compound & symmetry & case & method & remark & result \\
\hline
BaAgSF & P4/nmm & N at the S position & r²SCAN with HSE06 band edges & - & unpaired electron number in the q = +1 state 2; unpaired electron number in the q = 0 state 1; unpaired electron number in the q = -1 state 0.00 \\
SrSn(PO4)2 & C2/c & N on O's site, site 8f at 0.16 0.46 0.4 & r²SCAN with HSE06 band edges & - & unpaired electron number in the q = +1 state 0.00; unpaired electron number in the q = 0 state 1; unpaired electron number in the q = -1 state 0.00 \\
CdGaON & Pca2₁ & Li at the Cd position & r²SCAN with HSE06 band edges & - & unpaired electron number in the q = 0 state 1; unpaired electron number in the q = -1 state 0.00 \\
La₂SiO₄Se & Pbcm & Se vacancy & r²SCAN with HSE06 band edges & further charges may be stable & unpaired electron number in the q = +2 state 0.00; unpaired electron number in the q = +1 state 1; unpaired electron number in the q = 0 state 0.00 \\
Cd2ZnTe2Se & Cmc21 & In on Cd's site & r²SCAN+rVV10 with HSE06 band edges & further charges may be stable & unpaired electron number in the q = +1 state 0.00; unpaired electron number in the q = 0 state 1 \\
BaLa₂PdO₅ & P4/mbm & N at the O position, site 8k at 0.36 0.86 0.24 & r²SCAN with HSE06 band edges & - & unpaired electron number in the q = +1 state 2; unpaired electron number in the q = 0 state 1; unpaired electron number in the q = -1 state 0.00 \\
tetragonal rutile SnO₂ & - & Ge at the Sn position & r²SCAN with HSE06 band edges & - & unpaired electron number in the q = +1 state 1; unpaired electron number in the q = 0 state 0.00 \\
HgCd₃Se₄ & Pmn2₁ & Cd vacancy, site 4b at 0.25 0.67 0.0 & r²SCAN+rVV10 with HSE06 band edges & - & unpaired electron number in the q = +2 state 0.00; unpaired electron number in the q = 0 state 0.00; unpaired electron number in the q = -1 state 1; unpaired electron number in the q = -2 state 0.00 \\
MgAu₂F₈ & P2₁/c & F interstitial & r²SCAN with HSE06 band edges & - & unpaired electron number in the q = +1 state 0.00; unpaired electron number in the q = 0 state 1; unpaired electron number in the q = -1 state 0.00 \\
SrGe₂P₂ & P4₂mc & Si at the P position & r²SCAN with HSE06 band edges & - & unpaired electron number in the q = 0 state 1; unpaired electron number in the q = -1 state 0.00 \\
CdZn4Te4S & Imm2 & V on Zn's site, site 4d at 0 0.41 0.05 & r²SCAN+rVV10 with HSE06 band edges & further charges may be stable & unpaired electron number in the q = +1 state 2; unpaired electron number in the q = 0 state 3 \\
Zn₂Si₂As₃P & C2 & Eu at the Zn position & r²SCAN with HSE06 band edges & - & unpaired electron number in the q = +1 state 6; unpaired electron number in the q = 0 state 7 \\
Cu₂MoS₄ & P-42m & N at the S position & r²SCAN+rVV10 with HSE06 band edges & - & unpaired electron number in the q = 0 state 1; unpaired electron number in the q = -1 state 0.00 \\
SnGeO4 & I41md & Ge on Sn's site & r²SCAN with HSE06 band edges & - & unpaired electron number in the q = +1 state 1; unpaired electron number in the q = 0 state 0.00 \\
La2ScAlO6 & P21/c & La vacancy & r²SCAN with HSE06 band edges & further charges may be stable & unpaired electron number in the q = +1 state 0.00; unpaired electron number in the q = -2 state 1; unpaired electron number in the q = -3 state 0.00 \\
AgGaGeS₄ & I-4 & S vacancy & r²SCAN with HSE06 band edges & - & unpaired electron number in the q = +2 state 0.00; unpaired electron number in the q = 0 state 0.00; unpaired electron number in the q = -1 state 1; unpaired electron number in the q = -2 state 0.00 \\
Cu₂ZnIn₂S₅ & Cm & Cr at the Zn position & r²SCAN with HSE06 band edges & - & unpaired electron number in the q = +1 state 3; unpaired electron number in the q = 0 state 4 \\
Cu₂HgSnSe₃S & Cm & Sn vacancy & r²SCAN with HSE06 band edges & further charges may be stable & unpaired electron number in the q = +2 state 0.00; unpaired electron number in the q = +1 state 1 \\
cristobalite-type BPO₄ & - & Be at the B position & r²SCAN with HSE06 band edges & further charges may be stable & unpaired electron number in the q = 0 state 1; unpaired electron number in the q = -1 state 0.00 \\
Pr₂MoB₂O₉ & P-1 & O vacancy, site 2i at 0.36 0.06 0.38 & r²SCAN with HSE06 band edges & further charges may be stable & unpaired electron number in the q = +2 state 0.00; unpaired electron number in the q = +1 state 1; unpaired electron number in the q = 0 state 0.00 \\
CdZn₃S₄ & P-43m & N at the S position & r²SCAN with HSE06 band edges & further charges may be stable & unpaired electron number in the q = +2 state 1; unpaired electron number in the q = 0 state 1; unpaired electron number in the q = -1 state 0.00 \\
Cd₃TeS₂ & Fdd2 & S-on-Cd antisite, site 16b at 0.02 0.08 0.51 & r²SCAN+rVV10 with HSE06 band edges & further charges may be stable & unpaired electron number in the q = +2 state 0.00; unpaired electron number in the q = +1 state 1; unpaired electron number in the q = 0 state 0.00; unpaired electron number in the q = -1 state 1; unpaired electron number in the q = -2 state 0.00 \\
10H-SiC & P3m1 & B at the C position, site 1a at 0 0 0.48 & r²SCAN with HSE06 band edges & - & unpaired electron number in the q = +1 state 0.00; unpaired electron number in the q = 0 state 1; unpaired electron number in the q = -1 state 0.00 \\
YPSe₃S & P-1 & Se vacancy, site 2i at 0.12 0.53 0.77 & r²SCAN+rVV10 with HSE06 band edges & further charges may be stable & unpaired electron number in the q = +2 state 0.00; unpaired electron number in the q = +1 state 1; unpaired electron number in the q = 0 state 0.00 \\